Compound & Space group & Method & Unscreened plasma energy of free electrons [eV] & Least unscreened plasma energy over polarisations [eV] & Plasmonic quality −ε1/ε2 at 633 nm & Sunlight absorbed by an opaque piece [%] & Daylight through a 10 nm film [%] & Width of hyperbolic range [eV] \\
\hline
MgPd$_4$Zn & C2/m, No. 12 & DFT (r2SCAN) & 6.46 & 6.09 & 0.51 & 35 & 33 & 0.00 \\